Calculated properties

Calculations on monoclinic zirconium molybdate (No. 12) with r2SCAN+rVV10 shifted to the HSE06 gap yield a static refractive index n(0) of 2.12, a high-frequency dielectric constant of 4.51, a real part of the complex refractive index at 589 nm of 2.19, a long-wavelength refractive-index anisotropy of 0.098, a Δn(589 nm) of 0.107 and a V-number of 23.
With r2SCAN shifted to the HSE06 gap, we obtain for monoclinic Sr2AgAs2O8 (No. 12) a refractive index at 589 nm for light polarized along c of 1.73, a RI (589 nm, ⊥ bc plane) of 1.95 and a real part of the refractive index for E ∥ b at 589 nm of 2.63.
With r2SCAN shifted to the HSE06 gap, we obtain for triclinic TiMnKSe3 (No. 2) a static refractive index n(0) of 2.61, a high-frequency dielectric constant of 6.82, a real part of the complex refractive index at 589 nm of 2.75, a long-wavelength refractive-index anisotropy of 0.463, a Δn(589 nm) of 0.577 and a direct-transition absorption onset at α = 1 × 10⁴ cm⁻¹ of 1.71 eV.
With r2SCAN+rVV10 shifted to the HSE06 gap, we obtain for rhombohedral Sn3SrI8 (No. 166) a static refractive index n(0) of 2.41, a high-frequency dielectric constant of 5.79, a real part of the complex refractive index at 589 nm of 2.62, a long-wavelength refractive-index anisotropy of 0.054, a Δn(589 nm) of 0.071 and a direct-transition absorption onset at α = 1 × 10⁴ cm⁻¹ of 2.87 eV.